DFT-HSE06 run on germanium (001) surface, 11.5 Å thick hydrogen-passivated film finished: calculated smallest direct gap = 1.518 eV